Simulation summary

A hydrogen interstitial paired with an yttrium-on-zirconium substitution (H_i–Y_Zr) in HfZrO4 (HZO) (Pc, #7) (net magnetization 1 μB (q = +1), 0 μB (q = 0), metastable geometry for q = 0) was studied in r2SCAN meta-GGA (remark: the same atoms are lower as another defect; one charge would lose its carrier to a band; such energies were too low in their lab check), where its vertical emission energy if radiative (electron capture at charge +1) equals 3.57 eV.
Within r2SCAN meta-GGA, an oxygen-site vacancy paired with a carbon-on-oxygen substitution (V_O–C_O) in monoclinic gallium(III) oxide (3-fold Ga-coordinated O site (mean distance 1.91 Å) and 4-fold Ga-coordinated O site (mean distance 2.01 Å), total magnetic moment 1 μB for q = +1 and 0 μB for q = 0, metastable configuration for q = 0) (remark: one charge is never the lowest (negative U); a lower electronic state was found; the host also self-traps holes; such energies were too low in their lab check) is found to have a vertical emission energy if radiative (hole capture at charge 0) of 1.47 eV.
An iron-on-zirconium substitution (Fe_Zr) in monoclinic zirconium dioxide (net spin moment: 4 μB for charge 0, 5 μB for charge -1) was studied in HSE06 hybrid DFT (remark: the spin is unsure; such energies were too low in their lab check), where its vertical emission energy if radiative (electron capture at charge 0) equals 3.25 eV.
N on C's site next to interstitial N in 4H-SiC (P63mc) (on the hexagonal site of C, net spin 1 μB at charge +1 and 0 μB at charge 0, in a metastable form at charge +1) was studied in DD-r2SCAN (remark: such values missed their lab check), where its vertical emission energy if radiative (electron capture at charge +1) equals 2.54 eV and its vertical photoionization energy (hole release from charge +1) equals 0.96 eV.